First-principles data

| Formula | Symmetry | Theory | Atomic volume [A^3/atom] |
|---|---|---|---|
| InAsOF₅ | C2/m, No. 12 | SevenNet-0 (machine-learned potential) | 14.7 |